First-principles data

- lithium fluoride (space group Fm3̄m, no. 225), r2SCAN-optimized structure: GGA-PBEsol (remark: on the structure from r²SCAN) electronic permittivity 2.09 [lab value: electronic permittivity 1.92 (rock salt)]